Computed values

Q: What does DFT (r2SCAN) give for SrMoO<sub>3</sub>(HAsO<sub>4</sub>)·H<sub>2</sub>O (C2/c)?
A: The distance to the next valence band is 0.00 eV.

Task: estimate the DFT (r2SCAN) result for Na4SeO5 (P-1).
Answer: distance to the next valence band 0.00 eV

Q: What does DFT (r2SCAN) give for AgGa(SeO4)2 (C2/m)?
A: The distance to the next valence band is 0.17 eV.

Task: estimate the r2SCAN+rVV10 result for Cl<sub>6</sub>HgTl<sub>2</sub>Zr (R3).
Answer: distance to the next valence band 0.38 eV

Task: estimate the DFT (r2SCAN) result for BCdF<sub>10</sub>Ta (P2<sub>1</sub>/c).
Answer: distance to the next valence band 0.00 eV

Q: What does r2SCAN+rVV10 give for BBa<sub>2</sub>S<sub>6</sub> (P2<sub>1</sub>/c)?
A: The distance to the next valence band is 0.00 eV.

Q: What does DFT (r2SCAN) give for Cs3(BF4)F2 (Cmc21)?
A: The distance to the next valence band is 0.00 eV.

Q: What does DFT (r2SCAN) give for B<sub>2</sub>InO<sub>6</sub>Sc (R-3)?
A: The distance to the next valence band is 0.28 eV.

Task: estimate the r2SCAN+rVV10 result for C<sub>4</sub>H<sub>6</sub>F<sub>4</sub>O<sub>2</sub> (P2<sub>1</sub>/c).
Answer: distance to the next valence band 0.00 eV

Q: What does DFT (r2SCAN) give for BiFO<sub>4</sub>S (Pnma)?
A: The distance to the next valence band is 0.00 eV.

Task: estimate the DFT (r2SCAN) result for Ba<sub>5</sub>Ir<sub>2</sub>O<sub>9</sub> (P321).
Answer: distance to the next valence band 0.00 eV

Q: What does r2SCAN+rVV10 give for HK<sub>2</sub>NaTe (P4/mmm)?
A: The distance to the next valence band is 0.18 eV.